Computed values

initially clean a-InGaZnO₄ carrying 6.0 HCl per square nanometre, recoil ejection of ZnCl from the surface, kick along the outward normal to the group ZnCl as a whole, which has 1 Zn-O and 2 Zn-Cl bonds to the surface and whose Zn lies 1.76 Å below the highest atom, 1.16 nm² cell at 0 K, one trajectory after a recoil of 4.814 eV, the departing fragment being the kicked atoms with any ligands that hung on them, less any that have broken away by r2SCAN molecular dynamics (remark: may be off, as the trajectory didn't conserve energy well; a learned potential made the glass) -> fragment rise at 17.8 fs 0.53 Å, fragment rise at 35.8 fs 1.02 Å, fragment rise at 55.3 fs 1.50 Å, fragment rise at 79.3 fs 2.03 Å, fragment rise at 106.3 fs 2.52 Å, fragment rise at 139.3 fs 3.02 Å
initially bare Mo(110), then modified (added H: 28.6 per nm²), recoil ejection of MoH2 from the surface, kick along the outward normal to the group MoH2 as a whole, which has 6 Mo-Mo and 5 Mo-H bonds to the surface and whose Mo lies 1.59 Å below the highest atom, 0.84 nm² cell at 0 K, one trajectory after a recoil of 6.639 eV, the departing fragment being the kicked atoms with any ligands that hung on them, less any that have broken away by r2SCAN molecular dynamics -> fragment rise at 16.19 fs 0.57 Å, fragment rise at 31.59 fs 1.05 Å, fragment rise at 49.19 fs 1.51 Å, fragment rise at 73.39 fs 2.02 Å, fragment rise at 104.42 fs 2.50 Å, fragment rise at 145.54 fs 3.01 Å